A Ga atom (bonded to 5 O; 3.77 Å from the defect) at an O vacancy (charge 0; the missing O was bonded to 3 Ga; nearest metals Ga at 1.6 Å, Ga at 1.6 Å, Ga at 2.7 Å, Ga at 3.1 Å and Ga at 3.6 Å) in amorphous Ga2O3 was studied in HSE06 on r2SCAN geometries (remark: such values missed their lab check; a learned potential made the glass; the sign means little, as η is near 1), where its ⁷¹Ga QCC (C_Q) equals -9.8 MHz.
Within HSE06 on r2SCAN geometries, a Ga atom (bonded to 4 O; 2.49 Å from the defect) at interstitial H (charge +1; as a hydroxyl; nearest metals Ga at 2.4 Å, Ga at 2.5 Å, Ga at 2.9 Å, Ga at 3.1 Å and Zn at 3.3 Å) in amorphous Ga-Zn mixed oxide with a molar Ga-to-Zn ratio of 5:1 (remark: such values missed their lab check; a learned potential made the glass) is found to have a ⁷¹Ga QCC (C_Q) of -21.6 MHz.
A Ga atom (bonded to 4 O; 3.65 Å from the defect) at an O vacancy (charge 0; the missing O was bonded to 2 Ga and 1 Zn; nearest metals Zn at 1.5 Å, Ga at 1.6 Å, Ga at 1.8 Å, Ga at 3.1 Å and Ga at 3.3 Å) in amorphous Ga-Zn oxide (Ga:Zn = 2:1) was studied in HSE06 on r2SCAN geometries (remark: such values missed their lab check; a learned potential made the glass), where its ⁷¹Ga QCC (C_Q) equals 15.9 MHz.
A Ga atom (bonded to 6 O at 1.89 to 2.24 Å) in amorphous multicomponent oxide with In, Ga and Zn cations in a mole ratio of 1:4:1 (defect-free quenched configuration #8) was studied in LAK on r2SCAN geometries (remark: such values missed their lab check; a learned potential made the glass), where its ⁷¹Ga QCC (C_Q) equals -19.9 MHz.
Within HSE06 on r2SCAN geometries, a Ga atom (bonded to 4 O; 3.42 Å from the defect) at interstitial H (charge +1; as a hydroxyl; nearest metals Ga at 2.5 Å, Ga at 2.6 Å, In at 2.8 Å, Ga at 2.8 Å and In at 2.9 Å) in amorphous In-Ga mixed oxide with a molar In-to-Ga ratio of 1:5 (remark: such values missed their lab check; a learned potential made the glass) is found to have a ⁷¹Ga QCC (C_Q) of -12.2 MHz.
A Ga atom (bonded to 4 O at 1.82 to 1.92 Å) (the lower in coupling of 2 such) in amorphous In-Ga mixed oxide with a molar In-to-Ga ratio of 1:2 (defect-free quenched configuration #6) was studied in LAK on r2SCAN geometries (remark: such values missed their lab check; a learned potential made the glass), where its ⁷¹Ga QCC (C_Q) equals 10.2 MHz.